DFT results

According to PBE, Ba2HfZrO6 (space group P4/mmm) (remark: doubtful) has a hole mass (harmonic mean over directions) of 1.218 m_e.
According to PBEsol, tetragonal Na$_3$AsSe$_4$ (space group P-42$_1$c) ((001) in-plane biaxial strain of +0.75%) has a hole mass (harmonic mean over directions) of 0.724 m_e, an energy relative to the unstrained cell of 0.137 meV/atom and a mean in-plane stress, positive in tension of 0.293 GPa.